Computed values

compound	space group	system	method	calculated Eg (direct) [eV]
RbCaCO3F	P-6m2, #187	-	GGA-PBEsol	4.395
half-Heusler TiPtGe	-	-0.75% uniaxial strain along [110]	B1WC	2.681